{"formula": "Cd2SiTe4", "sg": "I-4", "xc": "r2SCAN meta-GGA", "E_f [eV per atom]": -0.36}
{"formula": "AgC₂O₂", "sg": "No. 14", "xc": "r2SCAN+rVV10", "E_f [eV per atom]": -0.40}
{"formula": "Ag16ScB15Se32", "sg": "I-4", "xc": "r2SCANh", "E_f [eV per atom]": -0.21}
{"formula": "Co2Si(P2O7)2", "sg": "C2/c", "xc": "r2SCAN+U", "E_f [eV per atom]": -2.36}
{"formula": "TaMoN", "sg": "P4/nmm", "xc": "DFT (PBEsol)", "E_f [eV per atom]": -0.90}
{"formula": "Cd8Sn4Ge3SiP16", "sg": "I-4", "xc": "r2SCANh", "E_f [eV per atom]": -0.20}
{"formula": "Pt₂ErSi₂", "sg": "No. 139", "xc": "r2SCAN meta-GGA", "E_f [eV per atom]": -1.08}
{"formula": "Bi12NiTa3O28", "sg": "P1", "xc": "HSEsol", "E_f [eV per atom]": -1.56}